Q: What does GGA-PBE give for Ir$_2$MoRuSi$_8$ [No. 10] (remark: doubtful: it includes the strain energy of another functional's geometry)?
A: The mixing enthalpy with respect to Cmmm RuMo$_3$Si$_8$ and Cmmm RuIr$_3$Si$_8$ is 89.51 meV atom⁻¹.